DFT results

Q: What does r²SCAN+rVV10 give for an adatom of O on free-standing monolayer WSe2 (2H) under 2% biaxial compression?
A: The ground-state charge for electron chemical potential at midgap is 0.00 e.

Q: What does r²SCAN+rVV10 give for H-adatom-decorated W_Mo in isolated 1L 2H-MoS₂?
A: The ground-state charge for electron chemical potential at midgap is 1 e.